PBEsol run on Sr2Pt5Ag5 in Pmmm, substitutional Al on the Pt site (next to 5 Ag and 3 Pt), 1 out of 10 finished: DOS near EF (about ±0.4 eV) = 0.373 states/eV per atom
r²SCAN+rVV10 run on Ni3Al2 in Fdd2, substitutional Pd on the Ni site (site 1 of 2), 1 out of 18 finished: DOS near EF (about ±0.4 eV) = 0.595 states/eV per atom
HSE06 run on Hf3Zr3FeBi2 in P31m (remark: doubtful: the cell's symmetry or starting geometry may have kept it from a lower structure) finished: DOS near EF (about ±0.4 eV) = 0.601 states/eV per atom
PBEsol run on Ti2Ir2In in P4/mbm, neutral Ti vacancy, 30-atom cell finished: DOS near EF (about ±0.4 eV) = 0.708 states/eV per atom
HSE06+D3(BJ) run on Pt5S2Se6Te2 in Cm, neutral Pt-site vacancy (next to 2 S, 3 Se and 1 Te), 30-atom supercell finished: DOS near EF (about ±0.4 eV) = 0.215 states/eV per atom
PBEsol run on FeCo7 in Fm-3m, substitutional Mn on the Fe site, 1 out of 4 finished: DOS near EF (about ±0.4 eV) = 1.215 states/eV per atom, spin polarisation in the vicinity of the Fermi level = -38.06 %, maximum spin magnetic moment on a single atom = 2.511 Bohr magnetons
LDA run on Nb3Rh in Pm-3n, Ta substituting for Nb, 1 in 24 finished: DOS near EF (about ±0.4 eV) = 0.924 states/eV per atom
GFN1-xTB (tight binding) run on SnGe7 in Pm finished: DOS near EF (about ±0.4 eV) = 0.092 states/eV per atom